a Ge dangling bond (backed by three O) near the interface of GeO2 on Ge(110), 2.0 Å into the amorphous GeO2 from interface 2, total charge 0, reaction: Ge• + H2 → Ge-H + H by r2SCAN+rVV10 + transition-state theory with a kT/h prefactor (remark: one path at one site in one model; an end point may not be fully relaxed; not checked against measurements) -> log10 of the zero-point-corrected forward rate per second (at 125 °C) -1.2, log10 of the zero-point-corrected forward rate per second (at 400 °C) 4.8
complex of one oxygen vacancy and 2 hydrogen atoms near the interface of SiO2 on the polar surfaces of GaN, interface 2 between GaN (N face, (000-1)) and amorphous SiO2, 1.4 Å into the SiO2 by DFT-HSE06 (remark: one site in one model; the passivant doesn't stay bonded at the defect) -> net spin moment (charge state +4) 0.00 μB
OH-terminated α-cristobalite SiO2(101) with 4.9 OH nm⁻² as single silanols, reaction O-H* + Sn(iPr)(NMe2)3 → O-Sn(iPr)(NMe2)2* + HNMe2 (first ligand exchange), simulation cell of area 1.63 nm² by rev-vdW-DF2//r2SCAN+rVV10 (remark: not checked against measurements; other bonds change too) -> reaction energy (from the separated reactants to the separated products) -1.48 eV, reaction energy (from the separated reactants to the adsorbed products, before desorption) -2.05 eV, desorption energy of the gaseous product 0.57 eV
sapphire (Al2O3), C_O-Si_Al associate, charge +1, spin 1, about C1 symmetry, nucleus: C with 1 Si at 1.83 Å and 3 Al at 2.00 to 2.18 Å, part of the defect and with the most spin by r2SCAN on HSE06 geometries (remark: in a test radical the isotropic part was over 25% off the all-electron value) -> isotropic ¹³C hyperfine coupling a 84.6 MHz, axial ¹³C hyperfine coupling b (A∥ = a + 2b) -35.5 MHz
NF3/MgO(100), clean surface, molecular adsorption, coverage 0.71 nm⁻² by r2SCAN+rVV10 (remark: at best metastable, as a reacted form is lower in r2SCAN+rVV10) -> shortest bond from adsorbate N to surface Mg 2.49 Å, largest change in F-N bond length on adsorption -0.005 Å
4H-SiC, Cd_C, 4H, C(h) site, neutral charge state, 2 unpaired electrons, defect concentration 1×10²⁰ cm⁻³ by r2SCAN + T-matrix and Boltzmann transport (remark: this method missed its lab check; leaves out scattering by the defect's spin or reorientation) -> lattice thermal conductivity at 300 K (perpendicular to c) 122 W/(m K), lattice thermal conductivity at 300 K (along c) 113 W/(m K)
the reaction Cu(CH3C(O)CHC(CH2)O)* → Cu* + CH3C(O)CHC(CH2)O* on Al/Cu-terminated η2-CuAl(001) (axes b < c < a) by harmonic transition-state theory on rev-vdW-DF2 (remark: this method missed its lab check on barriers) -> log10 of the forward rate constant in s⁻¹ (200 °C) 6.0, log10 of the forward rate constant in s⁻¹ (300 °C) 7.2, log10 of the forward rate constant in s⁻¹ (400 °C) 8.1, log10 of the backward rate constant in s⁻¹ (300 °C, per site at unit coverages) 6.1
bare Mo(110), band of the antisymmetric Si-C stretch of CH3 bonded to Mo and Si (one mode per cell) at the reacting site after the step SiMe3(NMe2) → SiMe3* + NMe2*, 1.1 nm² cell by r2SCAN+rVV10 (remark: not checked against measurements; the product may have lower forms) -> infrared intensity (per cell, field normal to the surface) 0.0 km/mol
SiO2 on 4H-SiC(0001) and (000-1) (model 3), C atom (bonded to 1 P at 1.83 Å and 3 Si at 1.94 to 2.02 Å; bonded to the added P; 1.2 Å into the 4H-SiC from the interface at the Si face (0001) of 4H-SiC) at a Si dangling bond (backed by three C) with P in place of the Si (charge +1; spin moment 1 μB; 0.8 Å into the 4H-SiC from the interface at the Si face (0001) of 4H-SiC) in a stack by DFT-HSE06 (remark: one small model of the interface) -> intrinsic-atomic-orbital (IAO) charge of C (ground state) -0.96 e
protolytic elimination of CH3OH from Ta(CH3O)5 + HCOOH to form Ta(CH3O)4(HCOO) in the gas phase by ωB97M-V//ωB97X-D3(BJ) (remark: this method missed its lab check on transition metals' reaction enthalpies) -> reaction enthalpy at 298 K -48.0 kJ/mol, Gibbs energy of reaction at 100 °C and 1 bar -41.0 kJ/mol, Gibbs energy of reaction at 200 °C and 1 bar -39.3 kJ/mol, Gibbs energy of reaction at 300 °C and 1 bar -37.7 kJ/mol, Gibbs energy of reaction at 400 °C and 1 bar -36.1 kJ/mol
otherwise H-covered Si(001)-2×1, band of the antisymmetric Ge-H stretch of GeH2 bonded to two Ge (one mode per cell) at the reacting site after the step Ge2H6(g) → Ge2H5* + H* (at the two atoms of one dimer (bare Si and bare Ge)), 2.4 nm² cell by DFT-PBEsol (remark: not checked against measurements; the product may have lower forms; rough, from few k-points) -> infrared intensity (per cell, summed over both in-plane directions) 54 km/mol
osmium adatom on palladium (100) by RPBE (remark: the same calculation in r2SCAN+rVV10 missed its lab check on barriers; the adatom is metastable, as it's lower once it enters or rearranges the surface; the slab's magnetism may be an artefact) -> hopping diffusion barrier in the easiest direction 1.309 eV
SrTiO3 in the cubic Pm-3m structure with 6.25% of the Ti atoms replaced by Ge (1.0×10²¹ cm⁻³), neutral dopants in a periodic supercell, undoped r2SCAN lattice parameters by DFT-r2SCAN (remark: not checked against measurements) -> mean linear lattice strain if the cell were freed -0.175 %, linear lattice strain per dopant density -1.66 Å³, computed change in the band gap from the dopants' lattice strain alone 0.012 eV
clean m-HfO2(001), Cl atom (bonded to 2 Hf of the surface) of reacted TaCl5 (split into Cl4Ta (on Hf and O) and Cl (on Hf)), θ = 0.95 nm⁻² by PBEsol ΔSCF on r2SCAN+rVV10 geometries (remark: not checked against measurements; the surface is metastable, as it has a lower form; other products may be lower) -> core-level Cl 2p3/2 binding-energy shift (relative to Cl bonded to Ta in gaseous TaCl5, a mean over 5 such atoms) -1.61 eV
Ta_Ti-doped TiO2 anatase (I41/amd) at 6.25% Ti-site occupancy (1.8×10^21 cm^-3), neutral dopants in a periodic supercell, undoped r2SCAN lattice parameters, without SOC by LAK on r2SCAN geometries (remark: the same calculation in HSE06 missed its lab check) -> Fermi level above the valence band edge 3.331 eV, optical effective mass of the electrons 1.13 m_e, unscreened plasma energy 1.49 eV
otherwise clean (10-10)-oriented GaN surface, reaction C2H5* + H* → C2H6(g) (recombinative desorption) at two top atoms that face each other across a trough (Ga-C2H5 and N-H), surface supercell of 1.32 nm² by RPBE//r2SCAN+rVV10 (remark: r2SCAN+rVV10 missed its lab check on barriers) -> activation barrier (largest rise from a minimum to a saddle) 1.54 eV, reverse barrier (from the adsorbed products) 0.87 eV
short-circuited capacitor of tetragonal P4mm PbZr0.5Ti0.5O3(001) with Ir-terminated IrAl(001) electrodes, 17 cation planes thick, ending in PbO, ordered alloy, CsCl-type IrAl strained to fit the film, abrupt single-domain model by PBEsol with a finer k-mesh on r2SCAN+rVV10 geometries (remark: the same calculation in r2SCAN+rVV10 missed its lab check; the electrode is strained by up to 5.7%; includes any change in the interface's bonding) -> change in the electron barrier on polarization switching (pointing away from the electrode minus toward it) -0.05 eV
gaseous MgFCl, name: chlorofluoromagnesium by binary-encounter-Bethe (BEB) theory on G0W0 levels//ωB97X-D3(BJ) (remark: not checked against measurements) -> electron energy at the peak of the ionization cross section 74 eV
wet-etch step in which aqueous F⁻ breaks the Al-N bond of the AlN cluster model AlCl2(H2O)-NHAl(OH)2(H2O), 3 additional explicit H₂O, etchant at 1 mol L⁻¹, path starting with binding of the new group at the metal center by ωB97M-V/C-PCM//B3LYP-D4 (remark: this method missed its lab check; the change with temperature is unreliable; the metal has fewer neighbors than in many solids, so may react far more easily than its film; the metal may hold too few waters; ωB97M-V's barriers on metals are below measured ones; forms with a further bridge, which can be much lower, were left out) -> log10 of the Eyring rate per bond in s⁻¹ (80 °C, 1 mol/L of etchant) 5.2
BiSbTe3 (space group P2/m), Mo_i, ordered phase of the alloy by DFT-HSE06 (remark: a lower state may be missing; a further charge may be stable; this method missed its lab check) -> highest stable charge 3 e, lowest stable charge 0.00 e
wurtzite Al0.67Sc0.33N(0001) capacitor with short-circuited Mo(110) electrodes, 8 cation planes thick, ordered alloy with zigzag chains of the rarer cation, bcc Mo strained to fit the film, single domain, with Mg in place of all the outermost cations at its top interface, polarized toward the top interface, planes counted from the interface that the polarization points away from by r2SCAN+rVV10 (remark: not checked against measurements; an interface reacted) -> mean cation Bader charge in cation plane 7 2.22 e, mean cation Bader charge in cation plane 8 1.58 e
cyclo-CH2CH2CH2CH2CH2CH2CH2CH adsorption structure on Rh(100) by rev-vdW-DF2 (remark: this method missed its lab check) -> formation energy (against CH4(g) and H2(g)) 5.09 eV
gas-phase dissociative electron attachment e⁻ + TiF3(NMe2) → TiF2(NMe2) + F⁻ by CCSD(T)//ωB97X-D3(BJ) (remark: not checked against measurements; some of this molecule's thresholds have a large triples correction) -> thermochemical threshold energy at 0 K 2.60 eV
undercoordinated Si atom (two bonds to O, one to Si, one dangling) near the boundary between SiO2 and the (110) surface of Si0.75Ge0.25 strained to a Si substrate, 1.4 Å into the amorphous SiO2 from interface 1, total charge 0, reaction: Si• + H2 → Si-H + H by DFT-HSE06 (remark: one path at one site in one model; this method missed its lab check) -> reaction energy from separated reactants to separated products 0.73 eV
perovskite SrZrO3 with 1 La_Sr and 1 Na_Sr substitutions in 8 formula units, minimum-energy configuration among those sampled, fully optimized, Pm symmetry, a ≤ b ≤ c in pseudocubic notation, monodomain, clamped-cell response at 0 K by DFT (LDA) (remark: not checked against measurements; the cell is polar, so this may be a frozen ferroelectric's response) -> permittivity between fields of ±1 MV/cm (along b) 33.0, polarization induced by 1 MV/cm (along b, in the stiffer sense) 2.82 μC/cm², energy density stored at 1 MV/cm (along b, in the stiffer sense) 1.40 J/cm³, polarization induced by 1 MV/cm (along b, in the softer sense) 2.86 μC/cm², energy density stored at 1 MV/cm (along b, in the softer sense) 1.42 J/cm³
perovskite SrHfO3 with 1 Zn for Hf and 2 La for Sr in 8 formula units, lowest arrangement found, stress-free, space group P1 by DFT-PBEsol (remark: not checked against measurements) -> lowest zone-center optical phonon (40-atom cell, no LO-TO splitting) 58 cm-1, highest zone-center optical phonon (40-atom cell, no LO-TO splitting) 790 cm-1
ScAl (space group Pm-3m), Au_Al by DFT-r2SCAN -> Bader charge of Au -2.04 e, magnetic moment of Au 0 μB, relaxation volume 3.7 Å³, shortest Au-Sc distance 2.70 Å, shortest Au-Al distance 3.11 Å
Si at the coincidence interface of Ir(111) with N-terminated WC-type TaN(0001), one solute atom per 1.02 nm², matched at 16:13 surface cells, rotated by 13.9°, TaN strained by 2.7% and 2.7% by DFT-r2SCAN (remark: this method missed its lab check; an idealized interface, with no sites tried inside the TaN; the fracture surfaces are metastable) -> Rice-Wang change in the work of separation per solute atom (negative if embrittling) (solute on the TaN fracture surface) 0.46 eV, change in the work of separation per area (solute on the TaN fracture surface) 0.07 J/m²
a-In-Ga-O (cation ratio In:Ga = 3:1), O atom (bonded to 3 In; to 4 In without the defect; 2.73 Å from the defect) at an O vacancy with one H 3.2 Å away (charge -1; as H on metal; the missing O was bonded to 4 In; the metals nearest to the vacant site are In at 1.8 Å, In at 1.8 Å, In at 2.4 Å, In at 3.8 Å and In at 3.8 Å) by DFT-r2SCAN (remark: such values missed their lab check; a learned potential made the glass; metals trap two of the electrons, and in HSE06 such forms are almost never as stable as charge +1) -> quadrupole coupling C_Q of ¹⁷O 4.97 MHz, field-gradient asymmetry η 0.22
bare monoclinic ZrO2(-111), O atom (bonded to O and 2 Zr of the surface) of adsorbed atomic O, coverage 0.75 per nm² by r2SCAN ΔSCF on r2SCAN+rVV10 geometries (remark: not checked against measurements) -> initial-state part of the O 1s shift (relative to O bonded to 2 H in gaseous H2O) 1.81 eV
CH3CH2CH2CH2 adsorbed on Al-terminated Ni2Al3(10-11) by rev-vdW-DF2 -> net Bader charge on the adsorbate -0.78 e, work function change on adsorption (one adsorbate per 1.21 nm²) -0.13 eV, highest harmonic wavenumber of the adsorbate 3003 cm-1
the reaction Ir(CH2CHCH2)* → Ir(CH2CHCH)* + H* on Ir(100) by RPBE//rev-vdW-DF2 -> activation barrier from the adsorbed reactant 0.32 eV